formula & symmetry & case & functional & N(E) within ~0.2 eV of E_F [states/eV per atom] & spin polarisation of the electronic states near the Fermi level [%] & highest spin magnetic moment among all atomic sites [Bohr magnetons] \\
\hline
Cr2 Mo1 N5 Ti2 & R3m, #160 & lattice parameters set to ZrTi2Cr2N5 values & DFT (PBEsol) & 0.391 & -22.34 & 2.409 \\